{"compound": "orthorhombic TaW5", "space_group": "Cmmm", "system": "at 6 gigapascals", "method": "LDA", "density of states within about 0.2 eV of the Fermi level [states/eV per atom]": 0.379}